DFT results

Compound & Symmetry & System & Method & Remark & Result \\
\hline
2H-niobium(IV) sulfide & - & - & BEEF-vdW & - & density of states within about 0.4 eV of the Fermi energy 0.733 states/eV per atom \\
orthorhombic scandium cobalt selenide Sc7Co2Se2 & Imm2 & (010) slab, slab thickness = 20.7 Å & HSE06 & - & calculated band gap 0.0 eV \\
cubic Nb-Mo-Ru compound Nb2MoRu & Fm-3m & Pb at the Mo position (Pb_Mo), sublattice concentration 1/8 & r2SCAN & - & ΔE_sub 2.7 eV \\
Sn6SiO8 & I-4m2 & - & r2SCAN & - & unit-cell edge length a 7.325 Å; c lattice constant 10.36 Å \\
CoCl3 & - & sheet & HSE06+SOC & - & CBM depth below vacuum 4.6 eV \\
tetragonal copper titanium telluride Cu4TiTe4 & I-42m & neutral Ti vacancy defect (Vac_Ti), 36 atoms/cell & r2SCAN+D3(BJ) & doubtful: the moment doesn't fit the electron count, so bands are partly filled on this k-mesh & net spin magnetisation per cell 0.815 μ_B; largest local spin magnetic moment μ_spin 0.079 μ_B \\
monoclinic zirconium tantalum silicide Zr2Ta3Si4 & P21/c & - & HSE06 & - & density of states within about 0.4 eV of the Fermi energy 0.279 states/eV per atom \\
Mg10Zn3Ga3 & P-62m & neutral Zn-on-Ga antisite, 32-atom cell & r2SCAN & - & average displacement of first-nearest-neighbor atoms away from the defect site -0.017 Å; maximum host-atom displacement 0.045 Å \\
orthorhombic Pt-Au compound PtAu5 & Cmmm & (010) slab, slab thickness = 6.0 Å & PBEsol & - & specific surface energy 1.3 J m⁻² \\
monoclinic magnesium cadmium telluride MgCd2Te3 & Cc & (010) slab, slab thickness = 20.6 Å & r2SCAN+SOC & doubtful: it includes the strain energy of another functional's geometry & specific surface energy 0.3 J m⁻² \\
tetragonal silver copper tin selenide Ag2CuSnSe4 & I-4 & - & r2SCAN & - & unit-cell edge length a 5.959 Å; c lattice constant 11.48 Å \\
orthorhombic lanthanum bismuth aluminum oxide LaBiAl2O6 & Imm2 & P at the O position (P_O) (site 2 of 3), doped with 16.7% phosphorus & r2SCAN & - & unit-cell edge length a 5.572 Å; b-axis lattice constant 8.393 Å; c lattice constant 5.421 Å; mean distance between the dopant and its 2 nearest neighbours 2.407 Å; volumetric strain based on volume per atom 15.27 % \\